DFT results

bare (0001) face of ruthenium, reaction HfCp(OMe)3 → C8H13HfO3* + H* (by C-H scission; HfCp(OMe)3 = (cyclopentadienyl)trimethoxohafnium) at a full inhibitor layer of bis(dimethylamino)dimethylsilane (bound by SiMe2(NMe2)2 → SiC6H17N2* + ½ H2; 1.9 per nm²), less one molecule per cell,, 1.57 nm² cell, gas at 10 Pa by transition-state theory on optB88-vdW//r2SCAN+rVV10 (remark: not checked against measurements; assumes that the H is carried off; with estimated vibrations) -> log10 of the net turnover frequency in s⁻¹ at 150 °C, neglecting competing reactions 2.7, log10 of the net turnover frequency in s⁻¹ at 250 °C, neglecting competing reactions 1.0, log10 of the net turnover frequency in s⁻¹ at 350 °C, neglecting competing reactions -0.1
first transition state in the aqueous cleavage of the Si-Si bond of Si(SiH3)2(OH)-SiH3 (a cluster model of silicon) by F⁻, 2 further explicit waters, etchant at 1 mol/L, associative path; at this point: Si-F forms by ωB97M-V/SMD//B3LYP-D4 -> bond order (Wiberg) of the Si–Si linkage to the departing fragment 0.93, IAO partial charge of the central Si 0.64 e, charge of the departing Si atom in the intrinsic atomic orbital basis 0.34 e, Wiberg index for the partially formed Si-F bond 0.19
extra ruthenium atom in CH2-bridged organosilicate glass (SiCOH) with a CH2 bridge fraction of 0.25, charge -1, Fermi level at mid-gap, mean over cells' lowest sites by r2SCAN+rVV10 on r2SCAN geometries (remark: not checked against measurements; the glass is a bond-switching model) -> heat of solution relative to bulk Ru 5.54 eV, solution energy relative to an isolated Ru atom -1.13 eV
gas-phase dissociation C6H5Br⁻ → C6H4Br (SMILES Brc1[c]cccc1) + H⁻, parent molecule: bromobenzene by ωB97M-V//ωB97X-D3(BJ) (remark: not checked against measurements) -> ΔE_diss(0 K) 4.16 eV
Rh (Fm-3m), free-standing 1.14 nm thick (100) film, 6 atomic layers, with 6.9 F atoms/nm² adsorbed in an ordered layer on the top face by DFT-r2SCAN -> adsorbate height h_F measured from the film's topmost atom 1.55 Å, smallest F adatom–Rh nearest-neighbour separation 2.08 Å
isolated neutral Ti–W atom pair, lowest electronic state found, head-on collision, by centre-of-mass energy by scalar-relativistic CCSD(T) (remark: not checked against measurements; lacks spin-orbit coupling, which matters here) -> minimum approach distance at an energy of 10 eV 1.430 Å, minimum approach distance at an energy of 30 eV 1.263 Å, minimum approach distance at an energy of 100 eV 1.043 Å
Si(111) with one Cl on each top Si atom, etch step (*Si)SiCl3 → *SiCl + SiCl2(g) (SiCl2 leaving; once the site has reacted with 2 HCl), 1.15 nm² cell by r2SCAN+rVV10 (remark: includes the strain of a crowded layer) -> equilibrium length of the newly formed Si-Cl bond in the optimized product structure 2.11 Å
amorphous InGaZnO4, O atom (bonded to 2 In and 2 Ga; 3.12 Å from the defect) at an O vacancy holding one H (charge -1; as H on metal; the missing O was bonded to 2 In, 1 Ga and 1 Zn; nearest metals In at 2.1 Å, Ga at 2.1 Å, Zn at 2.2 Å, In at 2.3 Å and Zn at 3.3 Å) by DFT-r2SCAN (remark: not checked against measurements; a learned potential made the glass; it may ionize in a larger cell; metals trap two of the electrons, and in HSE06 such forms are almost never as stable as charge +1; without the cell's charged background, about 0.2 eV higher per unit of positive charge; with the core hole its sign may differ) -> initial-state O 1s core-level binding energy shift relative to the O average in the defect-free film 0.61 eV, initial-state contribution to the O 1s binding energy shift, referenced to the same atom with no defect present 0.04 eV
the second intermediate in the aqueous cleavage of the Si-N bond of SiH2(NH2)-NHSiH3 (a cluster model of hydrogen-rich nitride or polysilazane) by water (helped by H3PO4), 3 further explicit waters, etchant at 1 mol/L, associative path; at this point: adduct by B3LYP-D4/C-PCM -> Si-N bond distance (bond to the leaving group) 2.004 Å, length of the new Si-O bond 1.666 Å, bond angle between the newly attached and departing groups 89 °
vacuum-separated ZrO2 (100) slab containing 6 cation layers and constructed from the monoclinic structure (space group P21/c), with 2 × (O replaced by 2 F) on each face per 28 Å² cell by r2SCAN on r2SCAN+rVV10 geometries (remark: not checked against measurements) -> surface energy per unit area (mean of both faces, relative to the crystal and free HF and H2O at 0 K) -1.03 J m⁻², E_rel w.r.t. bulk monoclinic P21/c, HF(g) and H2O(g) at 0 K -295.6 meV per cation, E_sub per substitution of 2 F for one O on the pristine slab, using HF and producing H2O (negative when energetically favoured) -2.383 eV, magnitude of the vacuum-level offset between the two faces 0.00 eV
formation of [Ti(NH3)(OH)4] from [Ti(OH)4(H2O)2] and NH3 in aqueous solution with release of 2 H2O by LC-ωPBE-D3(BJ)/SMD//B3LYP-D4 with no outer waters (remark: not checked against measurements, and ωB97M-V/SMD's mean absolute error on binding constants is 8.1 log units) -> log_10 K (25 °C) 6.7
amorphous In-Ga-Zn oxide (In:Ga:Zn = 5:1:6), In atom (neighbours O at 2.07, 2.15, 2.19, 2.19, 2.20 and 2.48 Å; nearest metal Zn at 2.91 Å; 5.59 Å from the defect) at an O vacancy holding one H (charge 0; as H on metal; the missing O was bonded to 2 In and 2 Zn; nearest metals In at 2.0 Å, Zn at 2.0 Å, In at 2.2 Å, Zn at 2.7 Å and Ga at 3.6 Å) by LAK on r2SCAN geometries (remark: a learned potential made the glass; this form is never the stable one in HSE06) -> s-orbital spin population in the atom's PAW sphere 0.001 electrons, p component of the local spin magnetization in the PAW sphere 0.002 electrons, on-site d spin population (PAW sphere) 0.001 electrons
aqueous cleavage of the Si-O bond of SiF3-OAs(OH)2 (a cluster model of arsenic-doped oxide) by HF with H3O⁺, 3 further explicit waters, etchant at 1 mol/L, its parts already together, an alternative to the lowest path found, associative path by LC-ωPBE-D3(BJ)/SMD//B3LYP-D4 (remark: this method missed its lab check) -> activation free energy at 25 °C (largest rise from the reactants or any earlier minimum) 36.6 kJ mol⁻¹
clean GaN(10-10) with one Al atom substituted at the nearest same-type surface site not bonded to the reaction site, reaction NH3(g) → NH2* + H* (dissociative adsorption; NH2 goes to the Ga atom and H to the N atom) at two bonded surface atoms (bare Ga and bare N), 1.32 nm² cell by transition-state theory on HSE06-D3(BJ)//r2SCAN+rVV10 (remark: r2SCAN+rVV10 missed its lab check on barriers; a higher saddle may lie on the way; the adsorbed state is at another site) -> log10 k_ads→TS (k in s⁻¹) at 700 °C 7.7, log10 k_ads→TS (k in s⁻¹) at 900 °C 8.7, log10 k_ads→TS (k in s⁻¹) at 1100 °C 9.4
Si(CF3)Cl2(g) dissociating to SiCl2(g) and CF3(g) by r2SCAN-D4//ωB97X-D3(BJ) (remark: not checked against measurements) -> bond dissociation energy (BDE) at 0 K 1.81 eV
aqueous oxidation of the Si-H bond of Si(SiH3)3-H (a cluster model of silicon) by H2O2 with HCl, 3 further explicit waters, etchant at 1 mol/L, its parts already together, one-step oxidation by ωB97M-V/C-PCM//B3LYP-D4 (remark: this method missed its lab check; the change with temperature is unreliable; probably too high, as this functional overestimates saddles with a long O-O bond) -> log₁₀(k_TST/s⁻¹) per bond (80 °C, [preassociated etchant] = 1 M) -9.0
TiN(111), with a full layer of NH in the places of the next N, reaction N-H* + InMe3 → N-InMe2* + CH4 (first ligand exchange), 0.93 nm² cell by r2SCAN+rVV10 -> Bader charge of reacting H (TS) 0.38 e, Bader charge of reacting In (TS) 1.43 e, Bader charge of reacting C (TS) -0.38 e
gaseous SnCl3(OH), name: trichloro(hydroxo)tin by CCSD(T)//ωB97X-D3(BJ) (remark: not checked against measurements) -> vertical IP 12.13 eV, adiabatic ionization energy (AIE) 11.23 eV, electron affinity (vertical) 0.93 eV, adiabatic electron affinity (AEA) 2.16 eV, vertical electron detachment energy of the anion 3.61 eV
freestanding corundum-type Al2O3 (α phase, R-3c) nanosheet with (10-10) faces and a thickness of 12 cation layers, indexed on a 4.8 × 4.8 × 13.0 Å cell, with 3 HCl taken up on each face per 62 Å² cell by r2SCAN+rVV10 (remark: not checked against measurements) -> effective co-ordination number of cation layer 1, counting inwards from each face and averaging the two 4.5, effective co-ordination number of cation layer 2, counting inwards from each face and averaging the two 5.7, effective co-ordination number of cation layer 3, counting inwards from each face and averaging the two 5.8, effective co-ordination number of cation layer 4, counting inwards from each face and averaging the two 5.8, effective co-ordination number of cation layer 5, counting inwards from each face and averaging the two 5.8, effective co-ordination number of cation layer 6, counting inwards from each face and averaging the two 5.8
the gas-phase reaction H2O → OH + H by a collision-limit estimate on PBE0-D3(BJ) with Lindemann falloff (remark: not checked against measurements) -> lg(k_upper / s⁻¹) at 300 °C, 100 Pa of N2 -35.0
amorphous multicomponent oxide with In, Ga and Zn cations in a mole ratio of 2:2:1, O atom (of a hydroxyl; neighbours Zn at 2.00 Å (which has 4 O), In at 2.18 Å (6 O); H at 0.976 Å; 0.98 Å from the defect) at interstitial H (charge +1; as a hydroxyl; nearest metals Zn at 2.4 Å, Zn at 2.4 Å, In at 2.7 Å, In at 3.4 Å and Ga at 3.5 Å) by HSE06 ΔSCF on r2SCAN geometries (remark: a learned potential made the glass; without the cell's charged background, about 0.2 eV higher per unit of positive charge) -> EB(O 1s) − ⟨EB(O 1s, defect-free film)⟩ 1.24 eV
amorphous In-Ga-Zn oxide (In:Ga:Zn = 1:2:1), In atom (neighbours O at 2.06, 2.12, 2.15, 2.20 and 2.23 Å; nearest metal Ga at 2.99 Å; 4.3 Å from the defect) at an O vacancy (charge +1; the missing O was bonded to 2 In, 1 Ga and 1 Zn; nearest metals Zn at 2.1 Å, In at 2.2 Å, In at 2.3 Å, Ga at 2.5 Å and In at 3.3 Å) by DFT-r2SCAN (remark: a learned potential made the glass; this form is never the stable one in HSE06) -> s-orbital spin population in the atom's PAW sphere 0.006 electrons, p component of the local spin magnetization in the PAW sphere 0.001 electrons, on-site d spin population (PAW sphere) 0.000 electrons
NH2/NH-terminated amorphous Si3N4 (4.3 NH2/nm², 4.3 NH/nm²), reaction N-H* + MoO2Cl2 → N-MoO2Cl* + HCl at a full inhibitor layer of phenol (bound by phenol → C6H5O* + H*; 1.7 per nm²), less one molecule per cell,, 1.16 nm² cell, gas at 10 Pa by transition-state theory on r2SCAN+rVV10 (remark: not checked against measurements; its edge-sharing tetrahedra may be unusually reactive; one patch of a glass that a learned potential made; the slab has a lower form; with estimated vibrations) -> Arrhenius activation energy of the reaction from the adsorbed state at 400 °C 0.98 eV, log10 of the prefactor of the reaction from the adsorbed state in s⁻¹ at 400 °C 13.2, base-10 logarithm of the unimolecular rate constant from the adsorbed state in s⁻¹ at 400 °C 5.9, log10 of the reactive uptake coefficient at 400 °C -2.3
the aqueous conversion of [HfCl3(H2O)5]⁺ (dodecahedral, singlet) to [HfCl3(H2O)4]⁺ (pentagonal bipyramidal, singlet), balanced by liquid water by ωB97M-V/SMD//B3LYP-D4 with 12 explicit outer waters and a learned potential's vibrations (remark: not checked against measurements; unsure by about 10 kJ/mol) -> change in standard Gibbs free energy at 25 °C 8.0 kJ mol⁻¹